Simulation summary

La3ZnO (Imma), (110) surface plane / r²SCAN (remark: on (110), next to La) / activation barrier Ea for N2(ads) dissociation calculated with the r2SCAN functional: 0.89 eV / r2SCAN transition-state energy for N2 dissociation: -2.217 eV
AgZnGaTe3 (Cm) / r2SCAN+rVV10 / volume: 29 Å^3/atom